First-principles data

InGaZnO4 (amorphous), O atom (bonded to 2 Ga and 1 Zn; 2.74 Å from the defect) at interstitial H (charge -1; as a hydroxyl; nearest metals Ga at 2.2 Å, Ga at 2.5 Å, Ga at 2.7 Å, Zn at 2.8 Å and In at 3.0 Å)
functional: LAK on r2SCAN geometries
remark: such values missed their lab check; a learned potential made the glass; metals trap two of the electrons, and in HSE06 such forms are almost never as stable as charge +1; includes a lasting rearrangement of the glass
NQCC C_Q for ¹⁷O: 4.78 MHz